Task: estimate the r2SCAN+SOC result for PtZr2SiGe (I4/m, tetragonal).
Answer: density of states within about 0.4 eV of the Fermi level 0.427 states/eV per atom

Task: estimate the HSE06 result for YW4Cu3O12 (Im-3).
Answer: density of states within about 0.4 eV of the Fermi level 0.274 states/eV per atom